compound & symmetry & system & functional & remark & result \\
\hline
Cd4Sn5GeO16 & P-1 & neutral O vacancy (site 5 of 8), 26-atom cell, from the pure elements & LDA & doubtful: it includes the strain energy of another functional's geometry & formation energy 3.16 eV \\
HfTiCrSi2 & Cmmm & - & PBEsol & - & bulk modulus 175 GPa \\
CaPtGe & P213, no. 198 & Sr incorporated on the Ca sublattice, 1 out of 8 & PBEsol & - & substitution energy -0.08 eV \\
LiNbO3-type ZnSnO3 & R3c, no. 161 & Re incorporated on the Zn sublattice, 1 out of 8 & PBEsol & doubtful: differences from other cells or methods may come from unequal k-meshes, smearings or other settings & largest spin moment on one atom 1.508 μB \\
Yb3Co & Pnma, no. 62 & (100) surface, 7.1 Å slab & HISS & - & calculated band gap 0.00 eV \\
Ti5Zn2Al & I4/mmm, no. 139 & - & HSE06 & doubtful: it includes the strain energy of another functional's geometry & formation energy -0.22 eV per atom \\
CaAl2Si2-type BaMg2As2 & - & (11-20) surface, 13.4 Å slab & HSE06 & - & electron affinity 2.47 eV \\
Ti3TaAl4 & C2/m & - & PBEsol & - & density of states within about 0.4 eV of the Fermi level 0.761 states/eV per atom \\
Ti5Ge3 & P63/mcm, no. 193 & Sr incorporated on the Ti sublattice (15-fold site), 1 out of 20 & r2SCAN & - & density of states within about 0.4 eV of the Fermi level 0.691 states/eV per atom \\
CoIn6 & P4/mmm, no. 123 & neutral vacancy on the In sublattice (site 3 of 3), 28-atom supercell, In-rich conditions & LDA & doubtful: it includes the strain energy of another functional's geometry & formation energy 0.49 eV \\
BaMgY2O5 & Immm & - & SevenNet-0 (machine-learned potential) & - & bulk modulus 123 GPa \\
Mg3Ag2Al7 & R-3m, no. 166 & neutral antisite Al on the Ag sublattice, 48-atom supercell, referenced to the pure elements & r2SCAN & - & formation energy 0.55 eV \\
Ni3Si & Pm-3m & (311) surface, 7.3 Å film & r2SCAN & - & surface energy 2.53 J/m² \\
Ni3Fe & P4/mmm, no. 123 & (110) surface, 5.2 Å slab & r2SCAN & - & surface energy 2.49 J/m² \\
Mg2ScPd2 & P-3m1, no. 164 & - & TM & - & density of states within about 0.4 eV of the Fermi level 0.555 states/eV per atom \\
HoVO4 & I41/amd, no. 141 & - & v2-sregTM & - & magnetic moment 0.67 μB per atom \\
HfCuGaAl & Pmmm, no. 47 & Au incorporated on the Ga sublattice, 1 out of 8 & r2SCAN & - & substitution energy 0.38 eV \\
ZrMoN2 & R-3 & Sc substituting for Zr (site 2 of 2), 1 in 12 & SevenNet-l3i5 (machine-learned potential) & - & substitution energy -0.69 eV \\
LiBaP & P-6m2 & (11-20) surface, 17.5 Å film & WC & - & surface energy 0.86 J/m² \\
B5P2AsSb2 & Imm2 & - & optB86b-vdW & doubtful: it includes the strain energy of another functional's geometry & formation energy 0.08 eV per atom \\
TeAs2 & P-3m1, no. 164 & - & HSE06+D3(BJ) & - & calculated gap between filled and empty levels 0.000 eV \\
Sn3S4Se2 & C2/m, no. 12 & - & r2SCAN+D3(BJ) & doubtful & electron effective mass 0.41 electron masses \\
Ir3Ni & P-6m2, no. 187 & (11-20) surface, 4.0 Å slab & r2SCAN & - & work function 4.76 eV \\
Na3VBr6 & C2 & (100) surface, 13.4 Å film & r2SCAN+D3(BJ) & - & ionization energy 6.02 eV \\